Calculated properties

amorphous In-Ga-Zn oxide (In:Ga:Zn = 3:2:1), In atom (with a share of the trapped electrons; neighbours O at 2.15, 2.25, 2.27, 2.42 and 2.46 Å; nearest metal Ga at 2.98 Å; 1.86 Å from the defect) at an O vacancy (charge 0; the missing O was bonded to 2 In and 1 Ga; nearest metals In at 1.7 Å, In at 1.9 Å, Ga at 2.6 Å, Ga at 3.1 Å and Ga at 3.4 Å) by LAK ΔSCF on r²SCAN geometries (remark: not checked against measurements; a learned potential made the glass) -> In 3d core-level binding energy shift relative to the In average in the defect-free film -0.40 eV
a-In-Zn-O (cation ratio In:Zn = 2:1), In atom (neighbours O at 2.10, 2.19, 2.21 and 2.28 Å; H at 1.81 Å; nearest metal In at 3.02 Å; 1.81 Å from the defect) at an O vacancy holding two H (charge 0; as two H on metals; the missing O was bonded to 4 In; nearest metals In at 2.1 Å, In at 2.3 Å, In at 2.4 Å, In at 2.8 Å and Zn at 3.7 Å) by HSE06 ΔSCF on r²SCAN geometries (remark: not checked against measurements; a learned potential made the glass) -> In 3d core-level binding energy shift relative to the In average in the defect-free film 0.18 eV
amorphous oxide with a metal composition of In:Ga:Zn = 4:1:1, In atom (with a share of the trapped electrons; neighbours O at 2.20, 2.21, 2.23 and 2.34 Å; nearest metal Ga at 2.82 Å; 4.95 Å from the defect) at an O vacancy holding one H (charge -1; as H on metal; the missing O was bonded to 2 In, 1 Ga and 1 Zn; nearest metals Zn at 2.0 Å, In at 2.2 Å, In at 2.3 Å, Ga at 2.5 Å and Ga at 3.3 Å) by r²SCAN ΔSCF (remark: not checked against measurements; a learned potential made the glass; it may ionize in a larger cell; metals trap two of the electrons, and in HSE06 such forms are almost never as stable as charge +1; without the cell's charged background, about 0.2 eV higher per unit of positive charge) -> In 3d core-level binding energy shift relative to the In average in the defect-free film -0.28 eV
low-density a-InGaZnO4 model with ρ = 4.75 g·cm⁻³, metal with a share of the trapped electrons at interstitial H (charge -1; with two electrons trapped on metals) by HSE06 ΔSCF on r²SCAN geometries (remark: not checked against measurements; a learned potential made the glass; without the cell's charged background, about 0.2 eV higher per unit of positive charge; some sites may ionize in a larger cell; some sites include a lasting rearrangement of the glass; most sites are probably less stable than at charge +1) -> In 3d BE shift vs. the defect-free film's In mean (average of 33 In sites) -0.67 eV, In 3d CLS (min. of 33 In sites, site BE minus average In BE in the defect-free film) -1.74 eV, maximum ΔEB(In 3d) over 33 In-occupied sites, referenced to the mean for In in the defect-free film -0.02 eV, average In 3d chemical shift for indium bonded to 3 O (18 sites, relative to the mean indium binding energy in the defect-free film) -0.64 eV
a-In-Ga-O (cation ratio In:Ga = 1:2), In atom (with a share of the trapped electrons; neighbours O at 2.13, 2.14, 2.22 and 2.25 Å; H at 2.33 Å; nearest metal Ga at 2.62 Å; 1.63 Å from the defect) at an O vacancy holding one H (charge -1; as H on metal; the missing O was bonded to 2 In and 1 Ga; nearest metals In at 1.6 Å, Ga at 1.8 Å, In at 2.5 Å, Ga at 3.1 Å and Ga at 3.3 Å) by LAK ΔSCF on r²SCAN geometries (remark: not checked against measurements; a learned potential made the glass; metals trap two of the electrons, and in HSE06 such forms are almost never as stable as charge +1; without the cell's charged background, about 0.2 eV higher per unit of positive charge) -> In 3d core-level binding energy shift relative to the In average in the defect-free film -0.56 eV